First-principles data

formula; symmetry; system; functional; remark; γ_surf [J/m2]
Ba24IrSb7(BO3)8; P-3m1; (10-13) surface; DFT-r2SCAN; may be polar; 0.71
ZrYb4N4(10-1) surface; P2/m; -; DFT-r2SCAN; -; 1.36
Zn6Mg7TlTe7Se7(02-21) surface; R3; -; DFT-r2SCAN; may be polar; 0.41
Pt3Ir5Mo(0001) surface; R-3m; -; DFT-PBEsol; -; 1.65
ordered Hg0.5Cd0.5Se0.5S0.5(01-15) surface; R3m; -; r2SCAN+rVV10; may be polar; 0.54
TlGa5(OH)6F12; P-1; (10-2) surface; DFT-r2SCAN; may be polar; 1.07
V3Al3O8(10-11) surface; R3m; -; DFT-r2SCAN; -; 2.03
hexagonal Ga2S3; P61; (10-10) surface, another cut; DFT-r2SCAN; -; 0.50
CaLa2S4; I-42d; (001) surface; DFT-r2SCAN; -; 0.79
SnP2N4(110) surface; Pna21; -; r2SCAN+rVV10; -; 1.18
TiCd2GeO6(111) surface; P21/c; -; DFT-r2SCAN; -; 1.11
Na6(BO4)(BO3); Pc; (102) surface; DFT-r2SCAN; -; 0.53
BiCs3Se3(210) surface; P213; -; r2SCAN+rVV10; -; 0.32
AgBa4Na3Te4F4(112) surface; P-42m; -; r2SCAN+rVV10; -; 0.47
scheelite-type WPbO4(213) surface; -; -; DFT-r2SCAN; -; 0.35
MgZnSiO4; Pnma; (121) surface; DFT-r2SCAN; -; 1.33
V3O(010) surface; C2/m; -; DFT-r2SCAN; -; 2.10
Ga4CdO7(31-1) surface; C2/c; -; DFT-r2SCAN; -; 1.14
FeMoGe(110) surface; F-43m; spin-restricted; DFT-r2SCAN; -; 2.72
Zn4VZr(103) surface; P4/mmm; -; DFT-r2SCAN; -; 1.48
Ir2Rh5Ta4Hf2Sb7(100) surface; P1; -; DFT-r2SCAN; may be polar; 1.70
ZnHfSi(012) surface; Pnma; -; DFT-r2SCAN; -; 1.59
ordered Mg0.5Cd0.5As2(001) surface; P21/c; -; DFT-r2SCAN; perhaps lowered by a distortion; 0.47
Ta3Ga3Pb2Ba4O18(011) surface; Imm2; -; DFT-r2SCAN; -; 1.10